DFT results

Formula  Space group  Case  Method  Remark  Result
MgTi3N4  Cmmm  -  r2SCAN meta-GGA  -  net magnetic moment 0.0 μB per atom
thortveitite-type indium pyrosilicate  -  -  r2SCAN, of the electrons alone, at long wavelengths  -  birefringence 0.081; refractive index 1.796
Sc2Se2S  C2/m  -  r2SCAN meta-GGA  -  shear modulus 38 GPa; Young's modulus 94 GPa
CdAlON  Pmc2_1  -  AMSET without the carriers' screening of phonons (r2SCAN's bands fitted to HSE06's, with spin-orbit coupling)  -  share of polar phonons in the pure crystal's scattering of holes at 300 K 68 %; ratio of the best axis's peak power factor with holes at 300 K by AMSET to the worst axis's at that doping 3.3; peak power factor with holes at 300 K by AMSET along the best axis 7.8 μW/(cm K²); conductivity with 10¹⁹ holes per cm³ at 300 K by AMSET 20 S/cm; mobility with 10¹⁹ holes per cm³ at 300 K by AMSET 12 cm²/(V s)
ZnAu2O4  I41/amd  (001) surface  r2SCAN+U  -  surface energy 0.5 J/m²
NbRu3C  Pm-3m  -  r2SCAN meta-GGA  -  theoretical band gap 0.0 eV
FeCoSi2  P2_1  -  r2SCAN meta-GGA  -  volume 11 Å³ per atom
Sr2AuTaO6  P21/m  -  r2SCAN meta-GGA  -  volume 14 Å³ per atom
NiAl2  I4/mmm  -  r2SCAN meta-GGA  -  phonon-limited resistivity at 300 K along the best direction in r2SCAN, with any correction for spin-orbit coupling 6.56 μΩ cm
AgGa2AsSe2  I-4m2  -  r2SCAN+rVV10  -  lattice thermal conductivity along a at 300 K by the Boltzmann equation in r2SCAN 2.24 W/(m K); lattice thermal conductivity along b at 300 K by the Boltzmann equation in r2SCAN 2.24 W/(m K); lattice thermal conductivity along c at 300 K by the Boltzmann equation in r2SCAN 0.71 W/(m K); free path beyond which half of the heat is carried at 300 K by the Boltzmann equation in r2SCAN 9.9 nm; mean lattice thermal conductivity with one isotope of each element at 300 K by the Boltzmann equation in r2SCAN 1.75 W/(m K); share of the heat-carrying phonons' scattering that is by four-phonon collisions at 300 K by the Boltzmann equation in r2SCAN 26.4 %
beta-strontium disilicide  -  -  r2SCAN with the coupling to phonons  -  Sommerfeld coefficient γ in r2SCAN, with any correction for spin-orbit coupling 2.75 mJ/(mol K²)
SrIn2O4  Pnma  -  G0W0@r2SCAN (with r2SCAN's spin-orbit coupling added)  -  theoretical least direct gap by G0W0 with spin-orbit coupling 3.98 eV; theoretical excess of the least direct gap over the band gap by G0W0 with spin-orbit coupling 0.05 eV
AgSc5S8  F-43m  -  r2SCAN meta-GGA  -  bulk modulus 76 GPa
Bi2O2S  Pnnm  -  AMSET without the carriers' screening of phonons (r2SCAN's bands fitted to HSE06's, with spin-orbit coupling)  -  share of polar phonons in the pure crystal's scattering of electrons at 600 K 99 %; ratio of the best axis's peak power factor with electrons at 600 K by AMSET to the worst axis's at that doping 3.0; peak power factor with electrons at 600 K by AMSET along the best axis 3.6 μW/(cm K²); conductivity with 10¹⁹ electrons per cm³ at 600 K by AMSET 60 S/cm; mobility with 10¹⁹ electrons per cm³ at 600 K by AMSET 37 cm²/(V s)
TiTa6Mo5  Cmmm  -  r2SCAN+rVV10  -  shear modulus 65 GPa; Young's modulus 177 GPa
Ca3RhGa3  Imm2  -  r2SCAN meta-GGA  -  formation energy -0.6 eV per atom
Ag2HgGeTe4  I-42m  -  r2SCAN+rVV10  -  bulk modulus 46 GPa
Y5SbTe4  I4/m  -  r2SCAN+rVV10  -  density 6.15 g/cm³; energy above competing phases 15 meV/atom; cohesive energy 5.00 eV/atom; states at Fermi level 0.54 per eV per atom
Pd8CuSb2  Immm  -  r2SCAN meta-GGA  -  formation energy -0.3 eV per atom
sulvanite Cu3NbTe4  P-43m  -  r2SCAN+rVV10  -  density 6.40 g/cm³; energy above competing phases -77 meV/atom; cohesive energy 3.98 eV/atom
wurtzite-derived Zn2PN3  -  -  r2SCAN with independent particles and HSE06's gap, at long wavelengths  -  long-wave birefringence by independent particles 0.005; long-wave refractive index by independent particles 2.14
Ti2Rh6H  Fm-3m  -  phonons alone in r2SCAN, at 300 K  -  mean free path of electrons at 300 K in r2SCAN, with any correction for spin-orbit coupling 9.8 nm; phonon-limited resistivity at 300 K 10.31 μΩ cm
ScGaO3  C2/m  -  r2SCAN meta-GGA  -  volume 12 Å³ per atom
ZrGeO4  I41/a  -  DD-r2SCANH with spin-orbit coupling  -  theoretical band gap 6.7 eV
Li5NbO5  C2/m  -  r2SCAN meta-GGA  -  volume 10 Å³ per atom
Ta4BTe8  Pbam  -  r2SCAN+rVV10  -  density 8.53 g/cm³; energy above competing phases -23 meV/atom; cohesive energy 5.07 eV/atom; states at Fermi level 0.25 per eV per atom
Sr4Mn3O10  Cmce  temperature: 300, mass of: Sr, mass: 137.3  Boltzmann equation in r2SCAN+U, with Sr's mass set to 137.3  without scattering by spins  mean lattice thermal conductivity at 300 K by the Boltzmann equation in r2SCAN+U, with one element's mass changed 1.79 W/(m K); lattice thermal conductivity in its best direction at 300 K by the Boltzmann equation in r2SCAN+U, with one element's mass changed 2.36 W/(m K); lattice thermal conductivity in its worst direction at 300 K by the Boltzmann equation in r2SCAN+U, with one element's mass changed 1.13 W/(m K); ratio of the best direction's lattice thermal conductivity to the worst's at 300 K by the Boltzmann equation in r2SCAN+U, with one element's mass changed 2.09; mean lattice thermal conductivity with one isotope of each element at 300 K by the Boltzmann equation in r2SCAN+U, with one element's mass changed 1.79 W/(m K); lattice thermal conductivity along a at 300 K by the Boltzmann equation in r2SCAN+U, with one element's mass changed 2.36 W/(m K)
SbSe2  Cmc2_1  -  r2SCAN+rVV10  -  bulk modulus 26 GPa
TiTaMo  P4/nmm  -  r2SCAN meta-GGA  -  density 10.67 g/cm³; energy above competing phases 37 meV/atom; cohesive energy 6.19 eV/atom; states at Fermi level 1.01 per eV per atom
yttrium aluminium monoclinic (Y4Al2O9)  -  -  DD-RSH-CAM with spin-orbit coupling  -  theoretical excess of the least direct gap over the band gap by DD-RSH-CAM 0.07 eV
Ba2InSbO6  Fm-3m  -  Boltzmann equation in r2SCAN  -  share of the lattice thermal conductivity that is tunnelling between modes at 300 K by the Boltzmann equation in r2SCAN 7.05 %; ratio of the best direction's lattice thermal conductivity to the worst's at 300 K by the Boltzmann equation in r2SCAN 1.00; lattice thermal conductivity in its worst direction at 300 K by the Boltzmann equation in r2SCAN 5.27 W/(m K); mean width of the phonons, as a share of their frequency, at 300 K by the Boltzmann equation in r2SCAN 2.58 %; mean lattice thermal conductivity in r2SCAN at 300 K 5.27 W/(m K)
Hf2AlSi  Amm2  -  linear response in r2SCAN  -  electron-phonon coupling λ in r2SCAN 0.30